r2SCAN predicts that the (10-11) surface of Pt3Zn2 in R-3m (9.7 Å film) has a work function of 4.90 eV. PBEsol predicts that BaZnO2 in P3121 has a hole mass (harmonic mean over directions) of 2.335 m_e, a shear modulus (Hill average) of 34.47 GPa, a Young's modulus (Hill average) of 92.07 GPa, an elastic constant C11 of 138.0 GPa, an elastic constant C12 of 76.79 GPa and an elastic constant C13 of 70.07 GPa. HSEsol gives a (100)-oriented surface of LuCoH3 in Cmcm (film thickness 7.1 Å) (remark: doubtful: this k-mesh is coarse for a metal) an ionization potential of 3.54 eV. HSE06 gives a (110)-oriented surface of VPd2Au2 in I4/mmm (film thickness 5.9 Å) a work function of 4.75 eV. HSE06 predicts that In_Sn (next to 2 Ge and 2 Sn) in SnGe3 in P-1 (1 of 8 replaced) (remark: doubtful: it includes the strain energy of another functional's geometry) has a substitution energy of 0.19 eV. r2SCAN gives a (010)-oriented surface of LaCo2Ga5 in Immm (film thickness 13.7 Å) a mean distance to the nearest neighbour of 2.422 Å, a distance between the film's outermost nuclei of 12.68 Å and a shortest distance between two atoms of 2.254 Å. PET-OMat-S+D3(BJ) (machine-learned potential) gives Sb substituting for P in TiP2O6F2 in P-3 (1 in 6) a substitution energy of 4.53 eV. rev-vdW-DF2 gives neutral v_W (site 3 of 3) in W3VS5Se3 in Pm (relative to the pure elements, supercell of 24 atoms) (remark: doubtful: it includes the strain energy of another functional's geometry) a formation energy of 5.15 eV. HSE06 gives a (100)-oriented surface of SrAgZnSi2 in I-4m2 (film thickness 8.5 Å) a computed band gap of 0.00 eV. optB86b-vdW gives B5P2AsSb2 in Imm2 a mean electron effective mass of 0.39 electron masses. r2SCAN+rVV10+SOC gives neutral Mo_Ag in NbMo5PtAg in Pmm2 (supercell of 32 atoms) a density of states within about 0.4 eV of the Fermi level of 0.879 states/eV per atom. Experiment gives Bi2Te2Se (R-3m) a band gap of 0.3 eV (n-type). HSE06 predicts that Bi2Te2Se in P21/m has a computed band gap of 0.78 eV. SG4 predicts that Ta_In (site 2 of 3) in Pt3In2 in P63/mmc (1 of 16 replaced) (remark: doubtful: it includes the strain energy of another functional's geometry) has a substitution energy of 0.75 eV. HSE06 gives a (100)-oriented surface of RbNbAsO5Cl in P4/nmm (film thickness 6.7 Å) a computed smallest direct gap of 5.178 eV. PBEsol+SOC gives MnCo5 in P4/mmm a density of states within about 0.2 eV of the Fermi level of 1.433 states/eV per atom, a largest spin moment on one atom of 1.603 μB and a largest orbital moment on one atom, in size of 0.068 μB. HSE06 gives a (110)-oriented surface of VWFe2 in P4/mmm (film thickness 7.8 Å) a computed band gap of 0.00 eV. PBEsol gives Ba2RaAl3Si3H3 in R3 a mean electron effective mass of 0.25 electron masses. LDA predicts that Zr_Ca in Ca2PdCuP2 in P-6m2 (1 of 18 replaced) (remark: doubtful) has a density of states within about 0.4 eV of the Fermi level of 0.292 states/eV per atom. r2SCAN predicts that niobium-site vanadium (next to 2 Cu and 12 Nb) in Nb3Cu2 in I4/mmm (1 of 15 replaced) has a substitution energy of 0.02 eV. PBEsol+SOC gives Ni5Cu in P4/mmm a density of states within about 0.2 eV of the Fermi level of 1.499 states/eV per atom, a largest spin moment on one atom of 0.653 μB and a largest orbital moment on one atom, in size of 0.047 μB. HSEsol gives a (11-20)-oriented surface of Ag3Cu in P-6m2 (film thickness 5.6 Å) a computed band gap of 0.00 eV. PBEsol gives Ni_Cu (site 1 of 4) in Mg3YCu8 in Cm (1 of 24 replaced) a density of states within about 0.4 eV of the Fermi level of 0.464 states/eV per atom. PBEsol predicts that a (110)-oriented surface of Mg3Zn2Sn in P4/mmm (film thickness 11.7 Å) has a surface energy of 0.70 J/m². r2SCAN+rVV10 predicts that Ge_Mo in hexagonal MoTe2 (1 of 8 replaced) has a substitution energy of 3.35 eV.